Calculated properties

r2SCAN+rVV10 gives a shorted FeCAP made of (111)-oriented Pca21 Hf0.5Zr0.5O2 and Ru(0001) electrodes (6 cation planes thick, ordered alloy, hcp Ru strained to fit the film, abrupt single-domain model, polarization counted from cubic fluorite, with 1/2 O added and 1/2 H added for each outermost cation at its top interface, polarized away from the top interface) (remark: not checked against measurements; includes any change in the interface's reconstruction) an energy change from the stoichiometric interface (relative to O2 and H2 at 0 K, uncorrected) of -2.75 eV per OH added.

PBEsol with a finer k-mesh on r2SCAN+rVV10 geometries gives a shorted FeCAP made of (001)-oriented Pca21 Hf0.5Zr0.5O2 and W(110) electrodes (8 cation planes thick, ordered alloy, bcc W strained to fit the film, abrupt single-domain model, polarization counted from cubic fluorite, with 1/2 O added and 1/2 H added for each outermost cation at its top interface, polarized toward the top interface) (remark: not checked against measurements; includes any change in the interface's reconstruction) an energy change from the stoichiometric interface (relative to O2 and H2 at 0 K, uncorrected) of -4.33 eV per OH added.